Calculated properties

[RPBE on r2SCAN+rVV10 geometries] a shorted capacitor of polar (Pca21) Hf0.5Zr0.5O2 (111) between Ru(0001) electrodes, 6 cation planes thick, ordered alloy, hcp Ru strained to fit the film, abrupt single-domain model, polarization counted from cubic fluorite, with 1/4 O removed for each outermost cation at its top interface (remark: not checked against measurements; such voltages were far off in lab checks, mostly with the wrong sign): built-in voltage V_bi (top minus bottom electron barrier, D = 0) = -0.13 V
[RPBE on r2SCAN+rVV10 geometries] tetragonal PbTiO3(001) thin film (space group P4mm) with platinum (001) top and bottom electrodes shorted together, 17 cation planes thick, ending in PbO, fcc Pt strained to fit the film, single domain, with Ba in place of all the outermost cations at its top interface (remark: not checked against measurements; carriers spilled into the film in r2SCAN+rVV10, so barriers and fields reflect a pinned band edge, not the interface; an interface reacted; such voltages were far off in lab checks, mostly with the wrong sign): built-in voltage V_bi (top minus bottom electron barrier, D = 0) = -0.37 V
[RPBE on r2SCAN+rVV10 geometries] short-circuited Mo(110)/Pca2_1-Hf0.5Zr0.5O2(001)/Mo(110) heterostructure, 8 cation planes thick, ordered alloy, bcc Mo strained to fit the film, abrupt single-domain model, polarization counted from cubic fluorite, with La in place of all the outermost cations and 1/2 O removed for each outermost cation at its top interface (remark: not checked against measurements; such voltages were far off in lab checks, mostly with the wrong sign): built-in voltage V_bi (top minus bottom electron barrier, D = 0) = 0.39 V
[TASK on r2SCAN+rVV10 geometries] short-circuited W(110)/Pca2_1-Hf0.5Zr0.5O2(001)/W(110) heterostructure, film thickness 8 cation layers, ordered cations, bcc W constrained to the film's in-plane lattice, abrupt junctions, one domain, P vs. cubic fluorite, N inserted at the top interface at 1/2 per cation of the last plane (remark: not checked against measurements; such voltages were far off in lab checks, mostly with the wrong sign): built-in voltage V_bi (top minus bottom electron barrier, D = 0) = 0.08 V